Q: What does r²SCAN+rVV10 give for C22H36F8I2N2O2 (P-1)?
A: The average Bader volume per C atom is 7.6 Å³, the average Bader volume per H atom is 6.9 Å³, the average Bader volume per O atom is 13.7 Å³, the average Bader volume per N atom is 8.6 Å³, the average Bader volume per I atom is 45.5 Å³ and the average Bader volume per F atom is 15.3 Å³.

Q: What does DFT-r2SCAN give for Ta6NbRu2 (C2/m)?
A: The average Bader volume per Ta atom is 16.4 Å³, the average Bader volume per Nb atom is 15.1 Å³ and the average Bader volume per Ru atom is 19.5 Å³.

Q: What does r²SCAN+rVV10 give for KDyMnSe$_{3}$ (Cmcm)?
A: The average Bader volume per K atom is 21.7 Å³, the average Bader volume per Dy atom is 16.3 Å³, the average Bader volume per Mn atom is 14.0 Å³ and the average Bader volume per Se atom is 37.0 Å³.

Q: What does r²SCAN+rVV10 give for C16H10ClNO2 (P-1)?
A: The average Bader volume per C atom is 10.1 Å³, the average Bader volume per H atom is 6.1 Å³, the average Bader volume per O atom is 18.0 Å³, the average Bader volume per N atom is 13.1 Å³ and the average Bader volume per Cl atom is 28.5 Å³.

Q: What does r²SCAN+U give for Rb3Na2UF9 (P-3m1)?
A: The average Bader volume per Rb atom is 26.5 Å³, the average Bader volume per Na atom is 7.8 Å³, the average Bader volume per U atom is 17.4 Å³ and the average Bader volume per F atom is 17.4 Å³.

Q: What does DFT-r2SCAN give for Zn$_{3}$SeS$_{2}$ (Cc)?
A: The average Bader volume per Zn atom is 13.6 Å³, the average Bader volume per Se atom is 29.8 Å³ and the average Bader volume per S atom is 26.4 Å³.

Task: estimate the DFT-r2SCAN result for SrMg2AuGa (I4mm).
Answer: average Bader volume per Sr atom 20.5 Å³, average Bader volume per Mg atom 8.6 Å³, average Bader volume per Au atom 42.8 Å³ and average Bader volume per Ga atom 38.9 Å³

Task: estimate the DFT-r2SCAN result for Cr2FePd8 (C2/m).
Answer: average Bader volume per Cr atom 10.8 Å³, average Bader volume per Fe atom 10.9 Å³ and average Bader volume per Pd atom 16.0 Å³

Q: What does DFT-r2SCAN give for Au$_{2}$InBi (Pm)?
A: The average Bader volume per Au atom is 23.9 Å³, the average Bader volume per In atom is 20.4 Å³ and the average Bader volume per Bi atom is 24.2 Å³.

Task: estimate the DFT-r2SCAN result for LaIrPdGa$_{2}$ (P4/nmm).
Answer: average Bader volume per La atom 21.2 Å³, average Bader volume per Ir atom 25.4 Å³, average Bader volume per Pd atom 20.7 Å³ and average Bader volume per Ga atom 14.5 Å³

Task: estimate the DFT-r2SCAN result for La4AuO7 (C2/m).
Answer: average Bader volume per La atom 18.6 Å³, average Bader volume per Au atom 19.7 Å³ and average Bader volume per O atom 13.8 Å³

Q: What does DFT-r2SCAN give for Cs2Sb3O(PO4)3 (P-1)?
A: The average Bader volume per Cs atom is 36.9 Å³, the average Bader volume per Sb atom is 21.5 Å³, the average Bader volume per P atom is 2.9 Å³ and the average Bader volume per O atom is 16.5 Å³.

Q: What does r²SCAN+U give for CuOsF$_{6}$ (P$\bar{1}$)?
A: The average Bader volume per Cu atom is 9.4 Å³, the average Bader volume per Os atom is 11.5 Å³ and the average Bader volume per F atom is 13.3 Å³.

Task: estimate the DFT-r2SCAN result for CoNi$_{2}$Sb$_{6}$ (P$\bar{3}$1m).
Answer: average Bader volume per Co atom 14.0 Å³, average Bader volume per Ni atom 13.7 Å³ and average Bader volume per Sb atom 24.3 Å³

Q: What does DFT-r2SCAN give for YPtZn (Pnma)?
A: The average Bader volume per Y atom is 15.0 Å³, the average Bader volume per Pt atom is 27.6 Å³ and the average Bader volume per Zn atom is 15.5 Å³.

Q: What does DFT-r2SCAN give for MgRhIrGa (F-43m)?
A: The average Bader volume per Mg atom is 4.7 Å³, the average Bader volume per Rh atom is 18.2 Å³, the average Bader volume per Ir atom is 21.8 Å³ and the average Bader volume per Ga atom is 11.2 Å³.